HSE06 run on wurtzite AlN (P63mc), Ga on Al's site next to Zr on Al's site, charge 0, spin 1/2, about Cs symmetry, nucleus: Al with 4 N at 1.85 to 1.90 Å, 3.25 Å from the atom with the most spin, mean of 2 alike (remark: the isotropic part lacks core polarization) finished: isotropic hyperfine parameter a for ²⁷Al = 5.24 MHz, ²⁷Al anisotropic hyperfine constant b (A∥ = a + 2b) = 0.69 MHz